Calculated properties

amorphous ternary oxide containing indium and gallium in a mole ratio of 1 to 2, Ga atom (bonded to 4 O; 3.23 Å from the defect) at interstitial H (charge -1; as a hydroxyl; nearest metals Ga at 2.4 Å, Ga at 2.5 Å, Ga at 2.8 Å, In at 2.9 Å and In at 3.2 Å) / r2SCAN (remark: such values missed their lab check; a learned potential made the glass; metals trap two of the electrons, and in HSE06 such forms are almost never as stable as charge +1; includes a lasting rearrangement of the glass) / NQCC C_Q for Ga-71 -13.6 MHz / electric field gradient asymmetry parameter 0.65
OH* + * → H* + O* on Si/Ti-terminated Ti5Si3(0001), with * a surface site / RPBE//rev-vdW-DF2 (remark: the program warned about an electronic state) / activation barrier relative to the adsorbed reactant 0.55 eV
the aqueous half-reaction [Te(OH)6] + 2 e⁻ ⇌ [TeO3]²⁻ + 3 H2O / ωB97M-V/C-PCM//B3LYP-D4 with no outer waters and a literature proton hydration energy (remark: the same calculation in ωB97M-V/SMD missed its lab check) / standard electrode potential vs SHE 0.01 V
clean TiN(100), C atom (in C2H6ClSi; bonded to 3 H and Si; one of 2 alike) of reacted SiMe2Cl2 (split into C2H6ClSi (on Ti) and Cl (on Ti)), coverage 0.86 per nm² / RPBE ΔSCF on r2SCAN+rVV10 geometries (remark: its lab check passed, but had no case like this; other products may be lower; the hole is probably overscreened in this small cell) / C 1s binding energy (referenced to the Fermi level, calibrated to one measured line) 284.35 eV
β-ZrF4(100) + 1 ZrF4 unit, reaction Zr* + 4 F* + DME(g) → ZrF4(DME)(g) (DME = 1,2-dimethoxyethane) at the added Zr atom (originally bonded to 6 F), 1.54 nm² cell / rev-vdW-DF2//r2SCAN+rVV10 (remark: not checked against measurements) / energy of the overall reaction per atom removed 0.15 eV
α-cristobalite SiO2(101) slab bearing 4.9 single silanols (≡Si-OH) per square nanometer of surface, band of the bend of OH bonded to Hf and Si (the lower in wavenumber of 2 such; one mode per cell) at the reacting site before the step Hf-O-H* + SiH(NMe2)3 → Hf-O-SiH(NMe2)2* + HNMe2 (earlier: HfCl4 binds at O-H and loses Cl as HCl, then H2O replaces the grafted group's Cl with OH, releasing HCl (three times)), 1.6 nm² cell / r2SCAN+rVV10 (remark: not checked against measurements; less sure, as it couples to atoms that were held) / out-of-plane IR intensity per cell 16 km/mol
cubic SrTiO3 (Pm-3m) doped with F on 4.17% of the O sites (2.1×10²¹ cm⁻³), periodic array of neutral dopants, at the undoped r2SCAN lattice, no spin-orbit coupling / LAK on r2SCAN geometries (remark: not checked against measurements; forms that distort the whole host were lower) / electron Fermi energy (EF − Ec) from the unperturbed host band structure at the same carrier concentration 0.214 eV / g(EF) of the undoped host in the rigid-band model at equal electron concentration 1.7e+22 per eV per cm³
reaction Ru(Me-amd)2(CO)2* → Ru(Me-amd)(CO)2* + Me-amd* on Ru(10-15) precovered with 5.9 Al per nm², 1.69 nm² cell, Me-amd: N,N'-dimethylacetamidinate / harmonic transition-state theory on optB88-vdW//rev-vdW-DF2 (remark: the same calculation in rev-vdW-DF2 missed its lab check on clean surfaces' barriers; DFT didn't follow the whole path; may be too fast, as any rise to the separated fragments isn't counted) / log10(kf/s⁻¹) at 200 °C 12.7 / log10(kf/s⁻¹) at 300 °C 12.8 / log10(kf/s⁻¹) at 400 °C 12.8 / base-10 logarithm of the reactive sticking coefficient at 300 °C 0.0